First-principles data

Within r2SCAN+rVV10, MoOCl4 adsorbed on a full inhibitor layer of trimethoxy(propyl)silane (bound by Si(nPr)(OMe)3 → SiC5H13O2* + CH2O* + ½ H2; 2.0 per nm²), less one molecule per cell, on bare W(110) (1.48 nm² cell) (remark: the reference layer relaxed to a lower form) is found to have a d(O_ads–W_surf), shortest of 2.02 Å, a d(Mo_ads–W_surf), shortest of 2.55 Å, a vertical distance of the precursor's Mo above the undisturbed layer's highest heavy atom of -3.0 Å and an adsorbate net charge from Bader analysis of -2.42 e.